DFT results

According to transition-state theory on optB88-vdW//r2SCAN+rVV10, the reaction HfCl4 → HfCl3* + Cl* at a full inhibitor layer of benzaldehyde (bound by benzaldehyde → C7H5O* + ½ H2; 2.0 per nm²), less one molecule per cell, on bare W(110) (1.48 nm² cell, gas at 10 Pa) (remark: not checked against measurements; the product can fall back, so it assumes a further step that takes 1 s; with estimated vibrations) has a log₁₀ of the net reaction rate per surface site (s⁻¹) at 150 °C, side reactions ignored of -0.6, a log₁₀ of the net reaction rate per surface site (s⁻¹) at 250 °C, side reactions ignored of -0.4 and a log₁₀ of the net reaction rate per surface site (s⁻¹) at 350 °C, side reactions ignored of -0.2.

According to transition-state theory on rev-vdW-DF2//r2SCAN+rVV10, the reaction Hf(OtBu)4 → C16H35HfO4* + H* (by C-H scission; Hf(OtBu)4 = tetrakis(tert-butoxo)hafnium) at a full inhibitor layer of ethanol (bound by EtOH → C2H5O* + ½ H2; 5.7 per nm²), less one molecule per cell, on bare Ru(0001) (1.57 nm² cell, gas at 10 Pa) (remark: not checked against measurements; an unconfirmed saddle; assumes that the H is carried off; the inhibitors move aside, over an unknown barrier; with estimated vibrations) has a log₁₀ of the net reaction rate per surface site (s⁻¹) at 150 °C, side reactions ignored of -10.6, a log₁₀ of the net reaction rate per surface site (s⁻¹) at 250 °C, side reactions ignored of -9.7 and a log₁₀ of the net reaction rate per surface site (s⁻¹) at 350 °C, side reactions ignored of -9.0.

At the transition-state theory on rev-vdW-DF2//r2SCAN+rVV10 level, the reaction OH* + iPrOH → OiPr* + H2O (iPrOH = isopropanol) on amorphous HfO2 surface with an OH density of 6.7 nm⁻² (supercell area 1.19 nm², p_gas = 10 Pa) (remark: this method missed its lab check on sticking probabilities; one patch of a glass that a learned potential made) shows a log₁₀ of the net reaction rate per surface site (s⁻¹) at 150 °C, side reactions ignored of 3.8, a log₁₀ of the net reaction rate per surface site (s⁻¹) at 250 °C, side reactions ignored of 3.7, a log₁₀ of the net reaction rate per surface site (s⁻¹) at 350 °C, side reactions ignored of 3.6 and a log₁₀ of the net reaction rate per surface site (s⁻¹) at 450 °C, side reactions ignored of 3.4.

At the transition-state theory on ωB97M-V//r2SCAN+rVV10 level, the reaction O-H* + MoO2Cl2 → O-MoO2Cl* + HCl at a full inhibitor layer of acetic acid (bound by AcOH + OH* → C2H3O2* + H2O; 3.4 per nm²), less one molecule per cell, on amorphous SiO2 with 4.1 OH per nm² (1.45 nm² cell, gas at 10 Pa) (remark: not checked against measurements; an unconfirmed saddle; one patch of a glass that a learned potential made; the separated products may be too high; the slab has a lower form; with estimated vibrations) shows a log₁₀ of the net reaction rate per surface site (s⁻¹) at 250 °C, side reactions ignored of -0.2, a log₁₀ of the net reaction rate per surface site (s⁻¹) at 400 °C, side reactions ignored of -0.3 and a log₁₀ of the net reaction rate per surface site (s⁻¹) at 550 °C, side reactions ignored of -0.3.

According to transition-state theory on rev-vdW-DF2//r2SCAN+rVV10, the reaction Ru(C6H6)(chd) → Ru(chd)* + C6H6* (Ru(C6H6)(chd) = (benzene)(1,3-cyclohexadiene)ruthenium) at a full inhibitor layer of butanethiol (bound by BuSH → C4H9S* + ½ H2; 5.6 per nm²) on TiN (100), bare (supercell area 1.78 nm², p_gas = 10 Pa) (remark: not checked against measurements; from a constrained structure, not a true saddle; its electronic state is in doubt; the final products' energy is unknown; the inhibitors move aside, over an unknown barrier; the reference layer relaxed to a lower form; with estimated vibrations) has a log₁₀ of the net reaction rate per surface site (s⁻¹) at 150 °C, side reactions ignored of -75.3, a log₁₀ of the net reaction rate per surface site (s⁻¹) at 250 °C, side reactions ignored of -61.1 and a log₁₀ of the net reaction rate per surface site (s⁻¹) at 350 °C, side reactions ignored of -51.5.

At the transition-state theory on r2SCAN+rVV10 level, the reaction [C4H9S]* + MoCl5 → Cl* + [C4H9S]MoCl4 at a full inhibitor layer of butanethiol (bound by BuSH → C4H9S* + ½ H2; 6.1 per nm²) on bare (111) face of copper (supercell area 1.48 nm², p_gas = 10 Pa) (remark: not checked against measurements; a higher saddle may lie on the way; an inhibitor lifts off the surface, over an unknown barrier; from a constrained structure, not a true saddle; includes a rearrangement of the surface; the adsorbed precursor is ionized, so this holds only at about one per cell; the separated products may be too high; the top may be a constrained point on the way into the layer; with estimated vibrations) shows a log₁₀ of the net reaction rate per surface site (s⁻¹) at 250 °C, side reactions ignored of -10.1, a log₁₀ of the net reaction rate per surface site (s⁻¹) at 400 °C, side reactions ignored of -8.0 and a log₁₀ of the net reaction rate per surface site (s⁻¹) at 550 °C, side reactions ignored of -6.6.

According to transition-state theory on optB88-vdW//r2SCAN+rVV10, the reaction Si(nPr)(OMe)3 → SiC5H13O2* + CH2O* + H* (in which further bonds part too; Si(nPr)(OMe)3 = trimethoxy(propyl)silane) on bare (110) face of molybdenum (supercell area 1.12 nm², p_gas = 10 Pa) (remark: r2SCAN+rVV10 missed its lab check on sticking probabilities; other bonds change too; the adsorbed molecule has a nearly broken bond; with estimated vibrations) has a log₁₀ of the net reaction rate per surface site (s⁻¹) at 150 °C, side reactions ignored of 4.3, a log₁₀ of the net reaction rate per surface site (s⁻¹) at 250 °C, side reactions ignored of 4.3, a log₁₀ of the net reaction rate per surface site (s⁻¹) at 350 °C, side reactions ignored of 4.2 and a log₁₀ of the net reaction rate per surface site (s⁻¹) at 450 °C, side reactions ignored of 4.2.

According to transition-state theory on rev-vdW-DF2//r2SCAN+rVV10, the reaction [CH3O3S]* + MoCl5 → Cl* + [CH3O3S]MoCl4 at a full inhibitor layer of methanesulfonic acid (bound by MeSO3H + NH2* → CH3SO3* + NH3; 3.4 per nm²) on amorphous Si3N4 with 4.3 NH2 and 4.3 NH per nm² (1.16 nm² cell, gas at 10 Pa) (remark: not checked against measurements; its edge-sharing tetrahedra may be unusually reactive; one patch of a glass that a learned potential made; the slab has a lower form; with estimated vibrations) has a log₁₀ of the net reaction rate per surface site (s⁻¹) at 250 °C, side reactions ignored of -16.9, a log₁₀ of the net reaction rate per surface site (s⁻¹) at 400 °C, side reactions ignored of -13.6 and a log₁₀ of the net reaction rate per surface site (s⁻¹) at 550 °C, side reactions ignored of -11.5.

At the transition-state theory on ωB97M-V//r2SCAN+rVV10 level, the reaction O-[C3H9Si]* + Ru(EtCp)2 → O-Ru(EtCp)* + [C3H9Si]EtCp (Ru(EtCp)2 = bis(ethylcyclopentadienyl)ruthenium) at a full inhibitor layer of (dimethylamino)trimethylsilane (bound by SiMe3(NMe2) + H* → SiC3H9* + C2H7N; 3.9 per nm²) on amorphous Ta2O5 surface with an OH density of 4.7 nm⁻² (supercell area 1.27 nm², p_gas = 10 Pa) (remark: not checked against measurements; crowded by its periodic images; from a constrained structure, not a true saddle; one patch of a glass that a learned potential made; the final products' energy is unknown; the slab has a lower form; with estimated vibrations) shows a log₁₀ of the net reaction rate per surface site (s⁻¹) at 150 °C, side reactions ignored of -71.3, a log₁₀ of the net reaction rate per surface site (s⁻¹) at 250 °C, side reactions ignored of -58.1 and a log₁₀ of the net reaction rate per surface site (s⁻¹) at 350 °C, side reactions ignored of -49.2.

According to transition-state theory on optB88-vdW//r2SCAN+rVV10, the reaction O-H* + HfCl4 → O-HfCl3* + HCl at a full inhibitor layer of butanethiol (bound by BuSH + OH* → C4H9S* + H2O; 5.6 per nm²), less one molecule per cell, on Cu2O(100) with 5.6 bridging OH per nm² (a model of copper's native oxide) (1.43 nm² cell, gas at 10 Pa) (remark: not checked against measurements; with estimated vibrations) has a log₁₀ of the net reaction rate per surface site (s⁻¹) at 150 °C, side reactions ignored of -8.3, a log₁₀ of the net reaction rate per surface site (s⁻¹) at 250 °C, side reactions ignored of -6.8 and a log₁₀ of the net reaction rate per surface site (s⁻¹) at 350 °C, side reactions ignored of -5.8.

At the transition-state theory on r2SCAN+rVV10 level, the reaction O-H* + WOCl4 → O-WOCl3* + HCl on amorphous Al2O3 surface with an OH density of 7.2 nm⁻² (supercell area 1.11 nm², p_gas = 10 Pa) (remark: this method missed its lab check on sticking probabilities; a higher saddle may lie on the way; includes a surface proton's move; one patch of a glass that a learned potential made; other bonds change too; the slab has a lower form) shows a log₁₀ of the net reaction rate per surface site (s⁻¹) at 150 °C, side reactions ignored of 4.1, a log₁₀ of the net reaction rate per surface site (s⁻¹) at 250 °C, side reactions ignored of 4.1, a log₁₀ of the net reaction rate per surface site (s⁻¹) at 350 °C, side reactions ignored of 4.1 and a log₁₀ of the net reaction rate per surface site (s⁻¹) at 450 °C, side reactions ignored of 4.0.

At the transition-state theory on HSE06-D3(BJ)//r2SCAN+rVV10 level, the reaction O-H* + Hf(NMe2)4 → O-Hf(NMe2)3* + HNMe2 (Hf(NMe2)4 = tetrakis(dimethylamido)hafnium) at a full inhibitor layer of aniline (bound by aniline + OH* → C6H6N* + H2O; 4.3 per nm²), less one molecule per cell, on amorphous InGaZnO4 with 6.9 OH per nm² (1.16 nm² cell, gas at 10 Pa) (remark: not checked against measurements; one patch of a glass that a learned potential made; the slab has a lower form; with estimated vibrations) shows a log₁₀ of the net reaction rate per surface site (s⁻¹) at 150 °C, side reactions ignored of -8.4, a log₁₀ of the net reaction rate per surface site (s⁻¹) at 250 °C, side reactions ignored of -8.0 and a log₁₀ of the net reaction rate per surface site (s⁻¹) at 350 °C, side reactions ignored of -7.7.

According to transition-state theory on r2SCAN+rVV10, the reaction [C4H9S]* + MoO2Cl2 → Cl* + [C4H9S]MoO2Cl at a full inhibitor layer of butanethiol (bound by BuSH → C4H9S* + ½ H2; 5.4 per nm²) on bare (111) face of platinum (supercell area 1.67 nm², p_gas = 10 Pa) (remark: not checked against measurements; from a constrained structure, not a true saddle; the top may be a constrained point on the way into the layer; with estimated vibrations) has a log₁₀ of the net reaction rate per surface site (s⁻¹) at 250 °C, side reactions ignored of -11.5, a log₁₀ of the net reaction rate per surface site (s⁻¹) at 400 °C, side reactions ignored of -9.1 and a log₁₀ of the net reaction rate per surface site (s⁻¹) at 550 °C, side reactions ignored of -7.4.

At the transition-state theory on HSE06-D3(BJ)//r2SCAN+rVV10 level, the reaction MoOF5* + H2 → MoHOF4* + HF on amorphous TiO2 with 4.1 OH per nm², carrying the product of O-H* + MoF6 → O-MoF5* + HF (with that O pulled off the surface in the product's settled form) (supercell area 1.46 nm², p_gas = 10 Pa) (remark: not checked against measurements; one patch of a glass that a learned potential made; the adsorbed and transition states count from slightly different forms of the surface; the precursor's own reaction is doubtful; the reference surface relaxed to a lower form; the surface rearranged as it relaxed) shows a log₁₀ of the net reaction rate per surface site (s⁻¹) at 150 °C, side reactions ignored of -16.2, a log₁₀ of the net reaction rate per surface site (s⁻¹) at 250 °C, side reactions ignored of -12.6, a log₁₀ of the net reaction rate per surface site (s⁻¹) at 350 °C, side reactions ignored of -10.1 and a log₁₀ of the net reaction rate per surface site (s⁻¹) at 450 °C, side reactions ignored of -8.3.